Simulation summary

compound & symmetry & method & result \\
\hline
HfIrZn & Cmcm & DFT (r2SCAN) & real part of the dielectric function at 633 nm 2.9; ε$_2$ at 633 nm 12 \\
Y$_2$CuSi$_2$ & C2/m & DFT (r2SCAN) & elastic constant C$_{46}$ 4.0 GPa \\